Simulation summary

r2SCAN+rVV10 with HSE06 band edges gives hexagonal gallium nitride (11-20) on top of tantalum(V) nitride (110) a valence offset (film less substrate) of 0.184 eV and a conduction offset (film less substrate) of 1.15 eV.